Simulation summary

When Cs2GeClF5 (I4mm) is calculated with r²SCAN+rVV10, the atomic volume is 20.7 Å³/atom. We ran r²SCAN on Am2Mo3Si4 (P2_1/c) and found that its atomic volume is 17.0 Å³/atom. We ran r²SCAN on Bi2O2Te (I4/mmm) and found that its atomic volume is 20.4 Å³/atom. When Na8Pd9Pb3 (R-3m) is calculated with PBE, the atomic volume is 21.4 Å³/atom. When La2LuScO6 (P2_1/c) is calculated with PBE, the atomic volume is 14.2 Å³/atom. We ran HSE06 on Li2ZnB2O5 (P1) and found that its atomic volume is 9.9 Å³/atom. When MgNiO(SO4) (C2/c) is calculated with r²SCAN+U, the atomic volume is 11.0 Å³/atom. When ordered BiSbTe1.5Se1.5 (R-3m) is calculated with r²SCAN+D4, the atomic volume is 31.2 Å³/atom.